Calculated properties

## beta-Ga<sub>2</sub>O<sub>3</sub> (010) (clean surface), Mo atom (in ClMoO2; bonded to 2 O and Cl, and to 2 O of the surface) of the adsorbed product of the step MoO2Cl2 → MoO2Cl* + Cl*, adsorbed at a surface density of 0.73 × 10¹⁴ per cm²
r2SCAN on r2SCAN+rVV10 geometries results
remark: the surface is metastable, as it has a lower form; the product may have lower forms; less sure, as electrons probably drifted into a level that the hole pulls down
final-state partial charge on Mo from Bader analysis, including the charge of the core hole: 2.33 e
increase in the adsorbate's Bader electron population with the core hole (an overestimate of the charge transfer): 0.76

## gaseous HOCH2CH2OH, name: ethylene glycol
ωB97M-V without VV10//ωB97X-D3(BJ) results
dipole moment: 2.48 D
rotationally averaged electronic polarisability in the static limit: 5.62 Å^3

## nickel monoaluminide in Pm-3m, Rh replacing Al (Rh<sub>Al</sub>)
r2SCAN results
remark: not checked against measurements
Rh impurity formation energy, referenced to bulk Rh and bulk Al: 1.28 eV

## gas-phase reaction MoO2Br2 + Si(OCH3)(OSiH3)3 → MoO(OSi(OSiH3)3)(CH3O)Br2, second reactant: a molecular model of a methoxy group; surface modeled: silica
transition-state theory with Eckart tunneling on PBE0-D3(BJ)//ωB97X-D3(BJ) results
remark: not checked against measurements; part of the path wasn't followed, so the barrier may be higher
log10 of the high-pressure-limit rate constant (cm³ molecule⁻¹ s⁻¹) at 100 °C: -23.2
log10 of the high-pressure-limit rate constant (cm³ molecule⁻¹ s⁻¹) at 200 °C: -22.1
log10 of the high-pressure-limit rate constant (cm³ molecule⁻¹ s⁻¹) at 300 °C: -21.3
log10 of the high-pressure-limit rate constant (cm³ molecule⁻¹ s⁻¹) at 400 °C: -20.7

## GaN (wurtzite), Gd content 8.33% of cation sites, (0001)-oriented film at +1% biaxial strain, single Ga<sub>44</sub>Gd<sub>4</sub>N<sub>48</sub> special quasirandom structure
PBEsol results
remark: not checked against measurements
clamped static relative permittivity perpendicular to the c axis: 11.11
static k value along c at fixed strain: 12.58

## amorphous phase of In-Ga-Zn-O with 2:2:1 cation stoichiometry, O atom (of a hydroxyl; neighbours In at 2.17 Å (which has 6 O), In at 2.24 Å (6 O), In at 2.28 Å (6 O); H at 0.988 Å; 0.99 Å from the defect) at interstitial H (charge +1; as a hydroxyl; nearest metals In at 2.3 Å, Ga at 2.6 Å, In at 2.6 Å, In at 2.7 Å and Ga at 2.9 Å)
r2SCAN ΔSCF results
remark: a learned potential made the glass; without the cell's charged background, about 0.2 eV higher per unit of positive charge
ΔBE(O 1s) relative to the O mean in the defect-free film: 1.21 eV

## amorphous phase of In-Ga-Zn-O with 1:3:2 cation stoichiometry, O atom (neighbours Ga at 1.87 Å (which has 4 O), Ga at 1.88 Å (4 O), Ga at 2.04 Å (5 O)), defect-free, melt-quenched sample 2, broadened by 1 eV, energy scale aligned to the experimental peak of ZnO
r2SCAN with half a core hole results
remark: not checked against measurements; a learned potential made the glass
peak absorption cross section at the oxygen K edge (1st peak out of 2): 1.48 Mb
absolute height of the 2nd of 2 peaks in the oxygen K-edge absorption spectrum: 0.60 Mb

## gaseous IrF6, partial pressure 10 Pa in 100 Pa of N<sub>2</sub>
unimolecular rate theory on CCSD(T)//PBE0-D3(BJ) results
remark: the same calculation in ωB97M-V missed its lab check on main-group rates
lg(k<sub>upper</sub> / s⁻¹) at 100 °C, one-step unimolecular decomposition, sum over channels: -22.0
lg(k<sub>upper</sub> / s⁻¹) at 200 °C, one-step unimolecular decomposition, sum over channels: -13.4
lg(k<sub>upper</sub> / s⁻¹) at 300 °C, one-step unimolecular decomposition, sum over channels: -8.0
lg(k<sub>upper</sub> / s⁻¹) at 400 °C, one-step unimolecular decomposition, sum over channels: -4.5
temperature at which the upper bound on the total single-step unimolecular decomposition rate constant reaches 0.01 s⁻¹: 505 °C

## aqueous reaction H11N5Si3 (SMILES N[Si]1(N)N[SiH2]N[SiH2]N1) + H2O → Si(OH)(NH2)2(NHSiH2NHSiH2NH2), in pure water, 1 M undissociated molecules, continuum solvation only
PBE0-D3(BJ)/SMD//B3LYP-D4 results
remark: checked against only a few measurements
free-energy change ΔG from reactants to products at 25 °C: -30.7 kJ/mol

## amorphous SiCN:H dielectric whose H atomic fraction is 21% (represented by Si<sub>46</sub>N<sub>32</sub>C<sub>26</sub>H<sub>28</sub>), reaction Si-C + H2O → Si-OH + H-C of one molecule with one Si-C bond, site-averaged over 3 representative bonds
r2SCAN+rVV10 results
remark: this method missed its lab check on reaction energies; the glass is a bond-switching model; this glass's gap and easiest reactions may be those of defects; many such bonds gave no path
ΔE<sub>rxn</sub> (vs. free molecule + empty glass, negative = favourable): -0.80 eV

## Pd in Fm-3m, interstitial C, most stable site, C next to 6 Pd
r2SCAN results
remark: run without spin, though r2SCAN would give the crystal moments; rough, from a coarse k-mesh
Ω<sub>rel</sub>: 8.5 Å^3

## rhodium in Fm-3m, (557) slab, vicinal to (111), no surface reconstruction
RPBE on rescaled PBEsol geometries results
remark: not checked against measurements
vacuum work function: 4.81 eV
observed: Rh (fcc, Fm-3m): work function = 4.8 eV (photoelectric)